| formula | symmetry | system | functional | result |
|---|---|---|---|---|
| La5As4Bi | No. 139 | -3% [110] uniaxial strain | r²SCAN | optical reflectivity at a wavelength of 589 nm 33.30 %; index of refraction at 589 nm 3.157; extinction coefficient at 589 nm 1.286; extinction coefficient at 193 nm 2.500 |
| ZrPdGe2 | P4/nmm | on the lattice of ZrCoGe2 | r²SCAN | optical reflectivity at a wavelength of 589 nm 63.83 %; index of refraction at 589 nm 2.987; extinction coefficient at 589 nm 4.140; index of refraction at 193 nm 1.537; extinction coefficient at 193 nm 2.221 |